Calculated properties

[SOGGA11] TiPtNi2 (space group Cmcm): ΔHf = -0.7 eV atom⁻¹
[r2SCAN+rVV10] Y3RuAl3Sn2 (space group P-62m) (remark: doubtful: it includes the strain energy of another functional's geometry): ΔHf = -0.8 eV atom⁻¹
[OFR2] Mg3YZn4 (space group P4/mmm): ΔHf = -0.2 eV atom⁻¹
[PET-MAD-S 1.6 (machine-learned potential)] ordered AlAs0.25Sb0.75 (space group P-4m2): ΔHf = -0.3 eV atom⁻¹
[HSE06] CaS3 (space group P-42_1m): ΔHf = -1.0 eV atom⁻¹
[HSE06] TiPtAl5 (space group P4/mmm) (remark: doubtful: it includes the strain energy of another functional's geometry): ΔHf = -0.6 eV atom⁻¹
[PBEsol] Pb4CdS3Se2 (space group I4mm): ΔHf = -0.5 eV atom⁻¹
[r2SCAN+D3(BJ)-ATM] ordered Sn0.3Ge0.1Si0.6 (space group R3m): ΔHf = 0.1 eV atom⁻¹
[r2SCAN+rVV10] HfSi2GeO8 (space group Cmmm): ΔHf = -2.8 eV atom⁻¹
[LDA] Cu2HgPbS2Te2 (space group Fmm2): ΔHf = -0.2 eV atom⁻¹
[r2SCAN] ordered Ge0.125Si0.875C (space group F-43m): ΔHf = -0.3 eV atom⁻¹
[PET-OMat-S (machine-learned potential)] ordered Ba0.8Ca0.2Te (space group I4/mmm): ΔHf = -1.7 eV atom⁻¹
[PET-OMat-S (machine-learned potential)] VPd6In (space group P4/mmm): ΔHf = -0.4 eV atom⁻¹
[vdW-DF3-opt1] AgZnGaS3 (space group Cm): ΔHf = -0.7 eV atom⁻¹
[HSE06] BaGe2Sn3 (space group P6/mmm) (remark: doubtful: it includes the strain energy of another functional's geometry): ΔHf = -0.1 eV atom⁻¹
[PBEsol+D3(BJ)] Cu3Te2 (space group P-3m1): ΔHf = 0.1 eV atom⁻¹